First-principles data

r2SCAN predicts that SnSc4N2S (P-6m2) has an average Bader charge of Sc of 1.66 e, an average Bader charge of Sn of -1.15 e, an average Bader charge of N of -2.02 e and an average Bader charge of S of -1.43 e. r2SCAN predicts that YMg2Pd (Cmcm) has an average Bader charge of Y of 1.46 e, an average Bader charge of Mg of 1.05 e and an average Bader charge of Pd of -3.39 e. r2SCAN predicts that Cd4B6O13 (I-43m) has an average Bader charge of Cd of 1.34 e, an average Bader charge of B of 2.45 e and an average Bader charge of O of -1.54 e. r2SCAN+rVV10 gives ordered Hf0.5Ti0.5Se2 (C2/m) an average Bader charge of Hf of 2.05 e, an average Bader charge of Ti of 1.74 e and an average Bader charge of Se of -0.95 e. r2SCAN predicts that ordered Ba0.5Ca0.5Ga2O4 (P-31m) has an average Bader charge of Ba of 1.61 e, an average Bader charge of Ca of 1.64 e, an average Bader charge of Ga of 1.91 e and an average Bader charge of O of -1.36 e. r2SCAN predicts that Co2Fe7Zr3 (R-3m) has an average Bader charge of Zr of 1.45 e, an average Bader charge of Fe of -0.45 e and an average Bader charge of Co of -0.59 e. r2SCAN predicts that KLiFe2P2 (P4mm) has an average Bader charge of K of 0.75 e, an average Bader charge of Li of 0.87 e, an average Bader charge of Fe of 0.48 e and an average Bader charge of P of -1.29 e. r2SCAN gives In2La3Ge (P-3m1) an average Bader charge of La of 1.23 e, an average Bader charge of In of -1.01 e and an average Bader charge of Ge of -1.66 e. r2SCAN+U predicts that PbNiCr2O8 (P-3m1) has an average Bader charge of Pb of 1.60 e, an average Bader charge of Ni of 1.49 e, an average Bader charge of Cr of 2.21 e and an average Bader charge of O of -0.94 e. r2SCAN gives Mo6InS8 Chevrel phase an average Bader charge of In of 1.23 e, an average Bader charge of Mo of 1.02 e and an average Bader charge of S of -0.91 e. r2SCAN gives Cr2YLaC3 (Cm) an average Bader charge of La of 1.47 e, an average Bader charge of Y of 1.72 e, an average Bader charge of Cr of 1.00 e and an average Bader charge of C of -1.73 e. r2SCAN+rVV10 predicts that TaSrCsSe4 (P2_1/m) has an average Bader charge of Cs of 0.82 e, an average Bader charge of Sr of 1.54 e, an average Bader charge of Ta of 1.80 e and an average Bader charge of Se of -1.04 e. r2SCAN+U+rVV10 predicts that TlCdFe2I8 (P1) has an average Bader charge of Tl of 0.64 e, an average Bader charge of Cd of 0.89 e, an average Bader charge of Fe of 1.09 e and an average Bader charge of I of -0.46 e. r2SCAN gives Sr2InSn2 (P4/mnc) an average Bader charge of Sr of 1.33 e, an average Bader charge of In of -0.38 e and an average Bader charge of Sn of -1.14 e. r2SCAN gives Cu2NiPS4 (I-4) an average Bader charge of Cu of 0.56 e, an average Bader charge of Ni of 0.57 e, an average Bader charge of P of 1.11 e and an average Bader charge of S of -0.70 e. r2SCAN predicts that ordered Rb0.5K0.5GaH4 (R-3) has an average Bader charge of Rb of 0.85 e, an average Bader charge of K of 0.87 e, an average Bader charge of Ga of 1.03 e and an average Bader charge of H of -0.47 e. r2SCAN+rVV10 gives Tl3PO3S (P6_3) an average Bader charge of Tl of 0.67 e, an average Bader charge of P of 3.43 e, an average Bader charge of O of -1.50 e and an average Bader charge of S of -0.95 e. r2SCAN+rVV10 predicts that AsI (C2/m) has an average Bader charge of As of 0.23 e and an average Bader charge of I of -0.23 e. r2SCAN gives RhCoTe6 (R-3) an average Bader charge of Co of 0.10 e, an average Bader charge of Rh of -0.23 e and an average Bader charge of Te of 0.02 e. r2SCAN+U predicts that MnCaLiF6 (C2/c) has an average Bader charge of Li of 0.92 e, an average Bader charge of Ca of 1.72 e, an average Bader charge of Mn of 2.06 e and an average Bader charge of F of -0.78 e. r2SCAN predicts that In8AgMg5 (I-4) has an average Bader charge of Mg of 1.42 e, an average Bader charge of Ag of -0.36 e and an average Bader charge of In of -0.84 e. r2SCAN gives Ti6IrZn (Amm2) an average Bader charge of Ti of 0.71 e, an average Bader charge of Ir of -2.90 e and an average Bader charge of Zn of -1.36 e. r2SCAN predicts that PdIn4Ga (I41/amd) has an average Bader charge of Pd of -0.88 e, an average Bader charge of In of 0.33 e and an average Bader charge of Ga of -0.42 e. r2SCAN predicts that Al2Ag2CuCa (Cmmm) has an average Bader charge of Ca of 1.40 e, an average Bader charge of Cu of -1.19 e, an average Bader charge of Ag of -1.07 e and an average Bader charge of Al of 0.96 e.